Calculated properties

nickel solute at the Σ11[1-10](332) symmetrical tilt grain boundary in face-centered cubic copper, 1 solute atom per 1.20 nm²
functional: DFT (r2SCAN)
remark: only its sign was checked against measurements
Δ(2γ_int) per solute atom in the Rice-Wang model, solute at its most stable site on either fracture surface (negative = embrittling): 0.01 eV
ΔW_sep per unit area with the solute on its preferred fracture surface, at the most stable site: 0.00 J/m²

Al-terminated θ-CuAl2(001)/TiN(001) coincidence interface with S on the Al site, one solute per 0.72 nm² of interface, lattice-matched at 1:4 surface cells with a 0° twist, mismatch strain of 0.3% and 0.3% taken up by TiN
functional: RPBE
remark: the same calculation in r2SCAN missed its lab check; an idealized interface, with no sites tried inside the TiN
free-surface minus interface segregation energy per solute atom (Rice-Wang, negative = embrittling), with the solute on the TiN fracture surface: -0.24 eV

Zn substituting for Ti at the (113) twin boundary in C54 TiSi2, one solute atom per 0.72 nm², with a the shortest axis and c the longest
functional: DFT (PBEsol)
remark: not checked against measurements; the fracture surfaces are metastable
Rice-Wang change in work of separation per solute atom, solute left in its as-cleaved position (negative if embrittling): -0.63 eV

substitutional P on the Al sublattice at the NiAl(110)/N-terminated wurtzite AlN(000-1) coincidence interface, one solute per 0.93 nm² of interface, lattice-matched at 8:11 surface cells with a 12.4° twist, mismatch strain of 3.7% and -2.7% taken up by AlN
functional: RPBE
remark: the same calculation in r2SCAN missed its lab check; an idealized interface, with no sites tried inside the AlN; the conductor would break within itself first
free-surface minus interface segregation energy per solute atom (Rice-Wang, negative = embrittling), with the solute on the NiAl fracture surface: -0.70 eV

Ru substitution for Si at the Σ11 (113)[1-10] symmetric tilt GB in fluorite NiSi2, 1 solute atom per 0.72 nm²
functional: DFT (PBEsol)
remark: not checked against measurements; the cut leaves faces that lie above the crystal's plain ones
Δ(2γ_int) per solute atom in the Rice-Wang model, solute at its most stable site on either fracture surface (negative = embrittling): 0.79 eV

Al substituting for W at the coincidence interface of tetragonal WSi2(110) with Ta-terminated WC-type TaN(0001), one solute atom per 0.71 nm², matched at 4:9 surface cells, rotated by 0.2°, TaN strained by 3.1% and 2.3%
functional: RPBE
remark: the same calculation in r2SCAN missed its lab check; an idealized interface, with no sites tried inside the TaN; the conductor would break within itself first
free-surface minus interface segregation energy per solute atom (Rice-Wang, negative = embrittling), with the solute on the WSi2 fracture surface: -1.15 eV

Ru replacing Si at the (011) twin boundary in NiSi with the MnP structure, 1 solute atom per 0.66 nm²
functional: DFT (PBEsol)
remark: not checked against measurements; may depend strongly on the coverage
Δ(2γ_int) per solute atom in the Rice-Wang model, solute at its most stable site on either fracture surface (negative = embrittling): -0.37 eV

Re at the coincidence interface of Mo(110) with Ti(0001), one solute atom per 1.05 nm², matched at 15:14 surface cells, rotated by 0.4°, Ti strained by 1.4% and -0.6%
functional: RPBE
remark: the same calculation in r2SCAN missed its lab check; an idealized interface, with no sites tried inside the Ti; the partner has distorted; a lower, rearranged form isn't counted; may depend strongly on the coverage; the host has moments that may be an artifact
solute-induced change in the work of separation per solute atom in the Rice-Wang model, solute on the Mo side after fracture (negative = embrittling): 1.22 eV

Cl on the Ni site at the CSL interface between Si-terminated NiSi2(111) and Si-terminated 3C-SiC(111), one solute per 1.13 nm² of interface, lattice-matched at 9:13 surface cells with a 13.9° twist, mismatch strain of 2.9% and 2.9% taken up by SiC
functional: RPBE
remark: the same calculation in r2SCAN missed its lab check; an idealized interface, with no sites tried inside the SiC; the conductor would break within itself first
free-surface minus interface segregation energy per solute atom (Rice-Wang, negative = embrittling), with the solute on the NiSi2 fracture surface: -2.54 eV

Se impurity at the coincidence interface of (111)-oriented Cu and (0001)-oriented Ru, area per solute 0.72 nm², surface cell ratio 13:12, relative rotation 16.1°, residual Ru strain -2.7% / -2.7%
functional: DFT (r2SCAN)
remark: this method missed its lab check; an idealized interface, with no sites tried inside the Ru; the conductor would break within itself first
solute-induced change in the work of separation per solute atom in the Rice-Wang model, solute on the Cu side after fracture (negative = embrittling): -1.92 eV
change in work of separation per area for cleavage that leaves the solute on copper: -0.43 J/m²

O substituting for N at the Σ13 (510)[001] symmetric tilt grain boundary in rock-salt TiN, one solute atom per 0.91 nm²
functional: DFT (r2SCAN)
remark: not checked against measurements
Δ(2γ_int) per solute atom in the Rice-Wang model, solute at its most stable site on either fracture surface (negative = embrittling): -0.27 eV
ΔW_sep per unit area with the solute on its preferred fracture surface, at the most stable site: -0.05 J/m²
E_seg^FS (substitutional in bulk TiN → lowest-energy site on either fracture surface, negative = bound): -0.71 eV

Co at the Mo(110)/TaN(0001) coincidence interface with N-terminated WC-type TaN, one solute per 1.05 nm² of interface, lattice-matched at 15:14 surface cells with a 0.4° twist, mismatch strain of 1.4% and -0.7% taken up by TaN
functional: DFT (r2SCAN)
remark: this method missed its lab check; an idealized interface, with no sites tried inside the TaN; the fracture surfaces are metastable
free-surface minus interface segregation energy per solute atom (Rice-Wang, negative = embrittling), with the solute on the TaN fracture surface: -0.54 eV
solute-induced change in the work of separation per unit area, with the solute left on the TaN fracture surface: -0.08 J/m²

Mn substituting for Ru at the coincidence interface of RuAl(110) with Ti(0001), one solute atom per 1.26 nm², matched at 10:18 surface cells, rotated by 5.3°, Ti strained by -2.2% and -4.2%
functional: RPBE
remark: the same calculation in r2SCAN missed its lab check; an idealized interface, with no sites tried inside the Ti; the conductor would break within itself first
free-surface minus interface segregation energy per solute atom (Rice-Wang, negative = embrittling), with the solute on the RuAl fracture surface: -0.49 eV

Cu replacing Al at the coincidence-site interface joining the (111) face of Al3Sc to the Si-terminated (111) face of 3C-SiC, one solute per 1.16 nm² of interface, lattice-matched at 4:13 surface cells with a 13.9° twist, mismatch strain of 4.1% and 4.1% taken up by SiC
functional: RPBE
remark: the same calculation in r2SCAN missed its lab check; an idealized interface, with no sites tried inside the SiC; the conductor would break within itself first; includes a transfer of charge that parted faces wouldn't have
free-surface minus interface segregation energy per solute atom (Rice-Wang, negative = embrittling), with the solute on the SiC fracture surface: 1.21 eV

interstitial O at the coincidence interface of C54 TiSi2(001) with Ta-terminated WC-type TaN(0001), one solute atom per 1.38 nm², matched at 7:19 surface cells, rotated by 4.2°, TaN strained by -1.2% and -1.8%, with a the shortest axis and c the longest
functional: DFT (r2SCAN)
remark: this method missed its lab check; an idealized interface, with no sites tried inside the TaN; the host has moments that may be an artifact; may depend strongly on the coverage; the conductor would break within itself first
free-surface minus interface segregation energy per solute atom (Rice-Wang, negative = embrittling), with the solute on the TiSi2 fracture surface: -0.60 eV
solute-induced change in the work of separation per unit area, with the solute left on the TiSi2 fracture surface: -0.07 J/m²

C11b-MoSi2 (114)[1-10] STGB with interstitial H, 1 solute atom per 0.81 nm²
functional: DFT (r2SCAN)
remark: not checked against measurements; the fracture surfaces are metastable; the host has moments that may be an artifact
Δ(2γ_int) per solute atom in the Rice-Wang model, solute at its most stable site on either fracture surface (negative = embrittling): -0.93 eV
ΔW_sep per unit area with the solute on its preferred fracture surface, at the most stable site: -0.18 J/m²
E_seg^FS (interstitial in bulk MoSi2 → lowest-energy site on either fracture surface, negative = bound): -1.77 eV

F impurity at the coincidence interface of (111)-oriented Cu and (0001)-oriented Ti, area per solute 0.66 nm², surface cell ratio 4:3, relative rotation 30°, residual Ti strain -0.6% / -0.6%
functional: RPBE
remark: the same calculation in r2SCAN missed its lab check; an idealized interface, with no sites tried inside the Ti; the conductor would break within itself first
solute-induced change in the work of separation per solute atom in the Rice-Wang model, solute on the Ti side after fracture (negative = embrittling): -2.46 eV

H at the Cu(111)/TaN(0001) coincidence interface with N-terminated WC-type TaN, one solute per 0.66 nm² of interface, lattice-matched at 4:3 surface cells with a 30° twist, mismatch strain of -0.6% and -0.6% taken up by TaN
functional: DFT (PBEsol)
remark: the same calculation in r2SCAN missed its lab check; an idealized interface, with no sites tried inside the TaN; the fracture surfaces are metastable
solute-induced change in the work of separation per solute atom in the Rice-Wang model, solute on the Cu side after fracture (negative = embrittling): -0.25 eV

H segregated to the coincidence interface between Cu(111) and Al-terminated wurtzite AlN(0001), one solute per 0.72 nm² of interface, lattice-matched at 13:9 surface cells with a 13.9° twist, mismatch strain of -2.2% and -2.2% taken up by AlN
functional: DFT (r2SCAN)
remark: this method missed its lab check; an idealized interface, with no sites tried inside the AlN; the conductor would break within itself first
solute-induced change in the work of separation per solute atom in the Rice-Wang model, solute on the Cu side after fracture (negative = embrittling): -0.38 eV

interfacial Cu at coincident Ir(111)/TiN(001), one solute per 1.02 nm² of interface, lattice-matched at 16:11 surface cells with a 4.3° twist, mismatch strain of 3.6% and 0.3% taken up by TiN
functional: RPBE
remark: the same calculation in r2SCAN missed its lab check; an idealized interface, with no sites tried inside the TiN
free-surface minus interface segregation energy per solute atom (Rice-Wang, negative = embrittling), with the solute on the TiN fracture surface: 1.78 eV

Si substituting for Al at the (112)[1-10] symmetric tilt grain boundary in θ-CuAl2, one solute atom per 0.83 nm²
functional: RPBE
remark: not checked against measurements; the fracture surfaces are metastable
Rice-Wang change in work of separation per solute atom, solute left in its as-cleaved position (negative if embrittling): -0.31 eV

interfacial Sb at coincident Mo(110)/TiN(001), one solute per 0.84 nm² of interface, lattice-matched at 12:10 surface cells with a 26.2° twist, mismatch strain of -1.9% and -4.1% taken up by TiN
functional: DFT (PBEsol)
remark: the same calculation in r2SCAN missed its lab check; an idealized interface, with no sites tried inside the TiN; the fracture surfaces are metastable
solute-induced change in the work of separation per solute atom in the Rice-Wang model, solute on the Mo side after fracture (negative = embrittling): -2.40 eV

Sb at the Σ5 (001) twist GB in bcc Mo, 1 solute atom per 0.99 nm²
functional: RPBE
remark: only its sign in r2SCAN was checked against measurements
Δ(2γ_int) per solute atom in the Rice-Wang model, solute at its most stable site on either fracture surface (negative = embrittling): -2.70 eV

Ti-for-Si substitution at the Σ9 (221)[1-10] symmetric tilt grain boundary in CaF2-structured CoSi2, 1 solute atom per 1.27 nm²
functional: DFT (PBEsol)
remark: not checked against measurements
Δ(2γ_int) per solute atom in the Rice-Wang model, solute at its most stable site on either fracture surface (negative = embrittling): 1.12 eV

Ti substituting for Al at the coincidence interface of NiAl(110) with bcc Ta(110), one solute atom per 0.70 nm², matched at 2:3 surface cells, rotated by 0°, Ta strained by 0.1% and 0.1%
functional: RPBE
remark: the same calculation in r2SCAN missed its lab check; an idealized interface, with no sites tried inside the Ta; the conductor would break within itself first
free-surface minus interface segregation energy per solute atom (Rice-Wang, negative = embrittling), with the solute on the NiAl fracture surface: -0.07 eV

phosphorus at the coherent interface between copper (111) and bilayer hexagonal BN, one solute per 0.66 nm² of interface, lattice-matched at 1:1 surface cells with a 0° twist, mismatch strain of 0.7% and 0.7% taken up by BN
functional: rev-vdW-DF2
remark: the same calculation in r2SCAN missed its lab check; an idealized interface, with no sites tried inside the BN
solute-induced change in the work of separation per solute atom in the Rice-Wang model, solute on the Cu side after fracture (negative = embrittling): 0.03 eV

Ar solute atom at the [0001]-tilt Σ7 (21-30) symmetric GB in hexagonal close-packed Ru, 1 solute atom per 0.61 nm²
functional: RPBE
remark: only its sign in r2SCAN was checked against measurements; the host has moments that may be an artifact
Rice-Wang change in work of separation per solute atom, solute left in its as-cleaved position (negative if embrittling): -5.02 eV

Cu replacing Ni at the coincidence heterointerface of NiAl(110) and the Si-terminated (111) face of 3C-SiC, one solute per 1.16 nm² of interface, lattice-matched at 10:14 surface cells with a 10.9° twist, mismatch strain of 1.4% and -0.6% taken up by SiC
functional: RPBE
remark: the same calculation in r2SCAN missed its lab check; an idealized interface, with no sites tried inside the SiC
free-surface minus interface segregation energy per solute atom (Rice-Wang, negative = embrittling), with the solute on the NiAl fracture surface: -0.12 eV

P substituting for Sc at the coincidence interface of Al3Sc(111) with Ru(0001), one solute atom per 0.87 nm², matched at 3:13 surface cells, rotated by 16.1°, Ru strained by 2.7% and 2.7%
functional: DFT (PBEsol)
remark: the same calculation in r2SCAN missed its lab check; an idealized interface, with no sites tried inside the Ru; the conductor would break within itself first
solute-induced change in the work of separation per solute atom in the Rice-Wang model, solute on the Ru side after fracture (negative = embrittling): -0.62 eV

Mn at the coincidence-lattice interface between Ir(111) and Si-terminated 3C-SiC(111), one solute per 0.77 nm² of interface, lattice-matched at 4:3 surface cells with a 30° twist, mismatch strain of 1.9% and 1.9% taken up by SiC
functional: RPBE
remark: the same calculation in r2SCAN missed its lab check; an idealized interface, with no sites tried inside the SiC; the conductor would break within itself first
solute-induced change in the work of separation per solute atom in the Rice-Wang model, solute on the Ir side after fracture (negative = embrittling): -0.05 eV

carbon at the coincidence-lattice interface of rhodium (111) with the (0001) face of β-phase Si3N4, one solute per 1.56 nm² of interface, lattice-matched at 25:3 surface cells with a 30° twist, mismatch strain of 2% and 2% taken up by Si3N4
functional: RPBE
remark: the same calculation in r2SCAN missed its lab check; an idealized interface, with no sites tried inside the Si3N4; the fracture surfaces are metastable; includes a transfer of charge that parted faces wouldn't have
free-surface minus interface segregation energy per solute atom (Rice-Wang, negative = embrittling), with the solute on the Si3N4 fracture surface: 1.13 eV

Ta at the Σ3 (112)[1-10] symmetric tilt grain boundary in bcc W, one solute atom per 0.74 nm²
functional: DFT (PBEsol)
remark: only its sign in r2SCAN was checked against measurements
Δ(2γ_int) per solute atom in the Rice-Wang model, solute at its most stable site on either fracture surface (negative = embrittling): -0.17 eV